First-principles data

Formula  System  Functional  Remark  Result
a Ga dangling bond (backed by three N) with added SH near the interface of Al2SiO5 on GaN(0001)  0.8 Å into the GaN from interface 1, the Ga face, (0001), of GaN against Al2SiO5  HISS  one site in one model; the site was built around H, so may be tight; a lower structure may be missing; the passivant also bonds to other atoms; includes a wider rearrangement of the stack; its depth differs with its charge; not checked against measurements  passivation reaction energy (negative if exothermic) exchanging atoms with orthorhombic S8 and H2 molecules (Fermi level at mid-gap of GaN) 0.95 eV; H2S-based passivation reaction energy with 1/2 H2 by-product (negative if exothermic), Fermi energy at mid-gap of GaN 1.45 eV
Si dangling bond (backed by two Si and one Ge) with added SH near the interface of SiO2 on Si0.5Ge0.5(001) strained to Si  0.8 angstroms inside the Si0.5Ge0.5 from interface 2  HSE06  one site in one model; the site was built around H, so may be tight; a lower structure may be missing; its depth differs with its charge; not checked against measurements  passivation reaction energy (negative if exothermic) exchanging atoms with orthorhombic S8 and H2 molecules (Fermi level at mid-gap of Si0.5Ge0.5) -0.99 eV; H2S-based passivation reaction energy with 1/2 H2 by-product (negative if exothermic), Fermi energy at mid-gap of Si0.5Ge0.5 -0.57 eV